## amorphous SiO$_{2}$ with a methylated surface, used as a model of SiOCH, having 2.8 Si-CH$_{3}$ and 1.4 OH per square nanometer, methoxytrimethylsilane adsorbed, 1.45 nm² surface unit cell
r2SCAN+rVV10 results
remark: not checked against measurements; one patch of a glass that a learned potential made; the slab may have a lower form
molecular adsorption energy (negative if bound): -0.88 eV